Computed values

Calculations on CsNaOsO4 (#82) with DFT-r2SCAN yield a cell parameter a of 6.378 Å, a c of 8.043 Å, a ρ of 4.163 g cm⁻³ and a mean distance to the closest neighbouring atom of 2.055 Å.

Calculations on Mg3ZnSe4 (#166) with DFT-r2SCAN yield an electron effective mass m* of 0.28 m₀.

Calculations on chalcopyrite LiInS2 with DFT (LDA) yield an electron effective mass m* of 0.28 m₀.

With vdW-DF-cx, we obtain for Y3NiZn2Al3 (#189) a mean density of states in a window of roughly ±0.2 eV centred on E_F of 0.672 states/eV per atom.

With DFT-HSE06, we obtain for CuPb2As3 (#9) (+3% biaxial strain in the (010) plane) a cell volume per atom of 28.5 Å^3/atom.

With PET-OMAD-S (machine-learned potential), we obtain for In2SbBi (#115) (remark: without LO-TO splitting) a highest optical phonon frequency at Γ of 167 cm-1.

Calculations on LiAgSe (#67) with DFT-PBEsol yield an ε_s of 9.0.

With DFT-PBEsol, we obtain for CoAu2In2 (#156) a mean density of states in a window of roughly ±0.2 eV centred on E_F of 0.757 states/eV per atom, a DOS spin polarization near E_F of -44.08 % and a maximum site-projected spin moment of 0.992 Bohr magnetons.

Calculations on Ni3S (#63) with WC yield a calculated band-gap energy of 0.00 eV.

Calculations on CaMg2Ag3 (P4/mmm) with DFT-HSE06 yield a cell volume per atom of 20.9 Å^3/atom.

With DFT-r2SCAN, we obtain for MgCd3SeTe3 (#25) (-1% uniaxial strain along [010]) a cell volume per atom of 32.9 Å^3/atom.

With DFT-r2SCAN, we obtain for TiNbVW (#216) (at 4.5 GPa) a cell parameter a of 6.287 Å, a ρ of 10.04 g cm⁻³, a mean distance to the closest neighbouring atom of 2.723 Å, a minimum distance from W to its nearest neighbors of 2.723 Å, a longest W–X distance (X = first-shell neighbor) of 2.723 Å and a relative change in volume ΔV/V_0 of -2.240 %.

With optB86b-vdW, we obtain for BaY2Se3 (#164) a mean density of states in a window of roughly ±0.2 eV centred on E_F of 0.428 states/eV per atom.

Calculations on V6CO2 (#162) with DFT-PBEsol (remark: without LO-TO splitting) yield a highest optical phonon frequency at Γ of 758 cm-1.

Calculations on CaAuRuSi2 (#119) with HISS yield a C33 of 244.6 GPa, a C44 of 88.18 GPa, a polycrystalline Poisson's ratio ν (Hill average) of 0.229, a longitudinal wave velocity of the polycrystalline aggregate of 5.816 km/s, a polycrystalline transverse sound velocity of 3.450 km/s and a Debye characteristic temperature from elastic data of 442.4 K.

Calculations on K2PbCl6 (P-3m1) with optB86b-vdW (remark: doubtful) yield a hole conductivity effective mass (directional harmonic mean) of 1.463 m₀.